Compound; Symmetry; System; Functional; Remark; Result
chalcopyrite silver aluminium diselenide; I-42d, tetragonal; +2% [001] uniaxial strain; r²SCAN; -; "energy relative to the unstrained cell 0.890 meV/atom; uniaxial stress, positive in tension 0.596 GPa"
Ti4Ru3In; P4/mmm, tetragonal; -; r²SCAN; -; volume 15 Å³ per atom
Mg2Y3In; P-3m1, trigonal; -; PBEsol; without LO-TO splitting; highest zone-center phonon 231 cm⁻¹
In7AlN4P4; P3m1, trigonal; -; M08-HX; -; calculated smallest direct gap 1.454 eV
Cs2Ba2AsSb; P4mm, tetragonal; at 0.5 gigapascals; HSE06; -; calculated band gap 1.6 eV
AlB2-type CrB2; P6/mmm; +2.25% biaxial strain in the (11-20) plane, other dimensions held; MACE-MPA-0 (machine-learned potential); -; "energy relative to the unstrained cell 13.24 meV/atom; mean in-plane stress, positive in tension 11.75 GPa"
ZrTiBr8; P2, monoclinic; -; HSE06+D3; -; mean distance from the Ti site to its 6 nearest neighbours 2.526 Å
ScCu5; P6/mmm; -; PBEsol; -; formation energy -0.1 eV per atom